DFT results

- Ir2Ga5 in C2/c, No. 15: r²SCAN plasma energy ħω_p 2.97 eV, Fermi-surface rms average of v_F 5.98 ×10⁵ m/s, ρ_0 × λ 37.0 ×10⁻¹⁶ Ω m², minimum unscreened plasma frequency 2.06 eV, max. plasma freq. 4.22 eV, ρ_0λ along the best axis 20.4 ×10⁻¹⁶ Ω m²
- YRhPtZn in F-43m, No. 216: r²SCAN plasma energy ħω_p 4.72 eV, Fermi-surface rms average of v_F 4.86 ×10⁵ m/s, ρ_0 × λ 13.1 ×10⁻¹⁶ Ω m²
- BaCo2GeP in I4mm: r²SCAN plasma energy ħω_p 3.50 eV, Fermi-surface rms average of v_F 4.66 ×10⁵ m/s, ρ_0 × λ 20.0 ×10⁻¹⁶ Ω m², minimum unscreened plasma frequency 2.67 eV, max. plasma freq. 3.85 eV, ρ_0λ along the best axis 16.3 ×10⁻¹⁶ Ω m²
- Ca2Sc3S6 in C2/m, No. 12: r²SCAN plasma energy ħω_p 2.63 eV, Fermi-surface rms average of v_F 4.41 ×10⁵ m/s, ρ_0 × λ 32.2 ×10⁻¹⁶ Ω m², minimum unscreened plasma frequency 2.28 eV, max. plasma freq. 2.81 eV, ρ_0λ along the best axis 28.7 ×10⁻¹⁶ Ω m²
- silver indium sulfide in P3m1, No. 156: r²SCAN+rVV10 plasma energy ħω_p 0.74 eV, Fermi-surface rms average of v_F 1.80 ×10⁵ m/s, ρ_0 × λ 199 ×10⁻¹⁶ Ω m², minimum unscreened plasma frequency 0.58 eV, max. plasma freq. 0.80 eV, ρ_0λ along the best axis 164 ×10⁻¹⁶ Ω m²
- Ni7GaSb2As2 in I4/mmm, No. 139: r²SCAN plasma energy ħω_p 4.12 eV, Fermi-surface rms average of v_F 5.48 ×10⁵ m/s, ρ_0 × λ 17.3 ×10⁻¹⁶ Ω m², minimum unscreened plasma frequency 1.85 eV, max. plasma freq. 4.87 eV, ρ_0λ along the best axis 12.7 ×10⁻¹⁶ Ω m²
- Rh2Pt8Zn in C2/m: r²SCAN plasma energy ħω_p 3.78 eV, Fermi-surface rms average of v_F 2.54 ×10⁵ m/s, ρ_0 × λ 10.0 ×10⁻¹⁶ Ω m², minimum unscreened plasma frequency 3.35 eV, max. plasma freq. 4.23 eV, ρ_0λ along the best axis 7.91 ×10⁻¹⁶ Ω m²
- Ca2La2Co in P4/mmm, No. 123: r²SCAN plasma energy ħω_p 2.71 eV, Fermi-surface rms average of v_F 3.40 ×10⁵ m/s, ρ_0 × λ 25.1 ×10⁻¹⁶ Ω m²